{"formula": "rhombohedral Hf2V2C3", "sg": "R-3m, #166", "xc": "r²SCAN", "mean surface energy of the equilibrium shape [J/m²]": 1.947, "share of the equilibrium shape on its main form of face [%]": 68, "flatness of the equilibrium shape": 1, "elongation of the equilibrium shape": 1.05, "sphericity of the equilibrium shape": 0.89, "formation energy of a 5 nm particle [eV per atom]": -0.532}
{"formula": "orthorhombic Hf5Ge4", "sg": "Pnma, #62", "case": "sulfur interstitial", "xc": "r²SCAN", "binding energy of one added S atom [eV]": -0.85, "volume that one added S atom takes up [Å³]": 16.9, "change of the cell's net moment with one S atom added [μB]": 0.00}
{"formula": "trigonal Sr3Ga3SbSi2O14", "sg": "P321, #150", "xc": "r²SCAN", "shear modulus [GPa]": 50, "Young's modulus [GPa]": 131}
{"formula": "orthorhombic Ti3SnO8", "sg": "Cmmm, #65", "xc": "HSE06", "computed least direct gap [eV]": 3.36, "computed band gap with spin-orbit coupling [eV]": 3.36}
{"formula": "RuB31N32", "sg": "Imm2", "xc": "r²SCAN+rVV10", "remark": "the magnetic order is undecided", "largest atomic moment [μB]": 0.46, "magnetisation [T]": 0.02, "lead of parallel spins over the best other order [meV per magnetic atom]": 0.0}
{"formula": "monoclinic YCu2Te3", "sg": "C2/m, #12", "xc": "PBEsol", "bulk modulus [GPa]": 36}
{"formula": "Bi8ReAs7S24", "sg": "P1", "xc": "r²SCAN+rVV10", "formation energy [eV per atom]": -0.3}
{"formula": "CuFeSe2", "sg": "P-42m", "experiment": "CuFeSe2 (eskebornite, Pm-3m): density = 5.35 g/cm³ (directly measured)", "xc": "r²SCAN", "density [g/cm³]": 5.53, "energy above competing phases [meV/atom]": 25, "cohesive energy [eV/atom]": 3.77}
{"formula": "Sr8P5F", "sg": "I-4", "xc": "HSE06", "computed least direct gap [eV]": 1.70, "computed band gap with spin-orbit coupling [eV]": 1.68}
{"formula": "double perovskite La2MgTiO6", "xc": "r²SCAN+U", "density [g/cm³]": 6.05, "energy above competing phases [meV/atom]": -32}
{"formula": "Li6Zn3(BO3)4", "sg": "P-1", "xc": "r²SCAN", "remark": "may include the filling of a band", "voltage for the loosest Li atom [V]": 4.66, "binding energy of the loosest Li atom [eV]": 4.66}
{"formula": "orthorhombic W2Si", "sg": "Fddd, #70", "xc": "r²SCAN", "root-mean-square Fermi velocity [10⁵ m/s]": 3.95, "plasma frequency along a [eV]": 3.19, "plasma frequency along b [eV]": 3.95, "plasma frequency along c [eV]": 2.72}